Simulation summary

With ωB97M-V/C-PCM//B3LYP-D4, we obtain for HF2⁻ attack on a SiF3-Ge(GeH3)3 cluster representing SiGe with Si–Ge bond rupture in aqueous medium (3 additional explicit water molecules, 1 M etchant, associative mechanism) (remark: this method missed its lab check) a G_rel of the reactant complex (RC) at 25 °C, with the infinitely separated reactants set to zero of 31.8 kJ mol⁻¹, a Gibbs free energy at 25 °C of adduct intermediate Int1 referenced to the infinitely separated reactants of -6.5 kJ mol⁻¹, a ΔG(TS2, Si–F formation + H transfer) vs. separated reactants at 25 °C of 4.6 kJ mol⁻¹, a relative Gibbs energy of the adduct INT2 (25 °C, separated reactants as zero) of -11.6 kJ mol⁻¹, a ΔG(INT3) vs. separated reactants (bond broken, new group on the center, 25 °C) of -15.6 kJ mol⁻¹ and a Gibbs energy ΔG of the post-reactive complex relative to the reactants at infinite separation (25 °C) of -108.5 kJ mol⁻¹. Calculations on the silicon nitride wet-etch step in which H2O cleaves the Si-N bond of the model cluster SiF3-NHSiH3 in aqueous solution (6 additional explicit water molecules, pure water, associative mechanism) with ωB97M-V/SMD//B3LYP-D4 (remark: this method missed its lab check) yield a G_rel of the reactant complex (RC) at 25 °C, with the infinitely separated reactants set to zero of 25.8 kJ mol⁻¹, a Gibbs free energy at 25 °C of adduct intermediate Int1 referenced to the infinitely separated reactants of 4.0 kJ mol⁻¹, a ΔG‡(TS2, H transfer) measured from the separated reactants at 25 °C of 7.1 kJ mol⁻¹, a relative Gibbs energy of the adduct INT2 (25 °C, separated reactants as zero) of -20.1 kJ mol⁻¹ and a Gibbs energy ΔG of the post-reactive complex relative to the reactants at infinite separation (25 °C) of -45.3 kJ mol⁻¹. Calculations on Si-N bond scission by aqueous H3PO4 in Si(NH2)2(OH)-NHSiH3 (a model cluster for Si3N4) (4 additional explicit water molecules, 1 M etchant, associative mechanism) with ωB97M-V/C-PCM//B3LYP-D4 (remark: this method missed its lab check) yield a G_rel of the reactant complex (RC) at 25 °C, with the infinitely separated reactants set to zero of 6.9 kJ mol⁻¹, a Gibbs free energy at 25 °C of adduct intermediate Int1 referenced to the infinitely separated reactants of -33.3 kJ mol⁻¹, a G_rel of the 2nd TS (3 H transfers, T = 25 °C, zero at isolated reactants) of -5.3 kJ mol⁻¹, a relative Gibbs energy of the adduct INT2 (25 °C, separated reactants as zero) of -52.6 kJ mol⁻¹, a relative Gibbs energy of the third transition state (Si-O bond formation, 25 °C, separated reactants = 0) of -18.4 kJ mol⁻¹ and a relative Gibbs energy of intermediate 3 (adduct, 25 °C, separated reactants = 0) of -19.0 kJ mol⁻¹. With r2SCAN-D4/SMD//B3LYP-D4, we obtain for Si–C bond cleavage in the SiC or SiCO cluster model Si(OH)2F-CH2SiH3 by H3PO4 in aqueous solution (3 additional explicit water molecules, 1 M etchant, associative mechanism) (remark: this method missed its lab check) a G_rel of the reactant complex (RC) at 25 °C, with the infinitely separated reactants set to zero of 18.2 kJ mol⁻¹, a G(TS1) − G(separated reactants) for Si–O formation at 25 °C of 40.2 kJ mol⁻¹, a free energy of the adduct intermediate relative to the isolated reactants at 25 °C of 37.1 kJ mol⁻¹, a G_rel of TS2 (Si–C scission + 2 H transfers, 25 °C, zero at isolated reactants) of 141.8 kJ mol⁻¹ and a Gibbs energy ΔG of the post-reactive complex relative to the reactants at infinite separation (25 °C) of -60.5 kJ mol⁻¹.